a-InGaZnO$_4$ cooled at a rate of 3 × 10¹² K/s, Zn atom (bonded to 4 O; 3.31 Å from the defect) at an O vacancy (charge 0; the missing O was bonded to 1 In, 1 Ga and 2 Zn; nearest metals Zn at 1.4 Å, Zn at 1.7 Å, In at 2.3 Å, Ga at 2.7 Å and Ga at 3.1 Å) / r2SCAN meta-GGA (remark: not checked against measurements; a learned potential made the glass; includes a lasting rearrangement of the glass; with the core hole its sign may differ) / initial-state Zn 1s core-level binding energy shift relative to the Zn average in the defect-free film 0.40 eV / initial-state ΔBE(Zn 1s) vs. the same atom without the defect 0.20 eV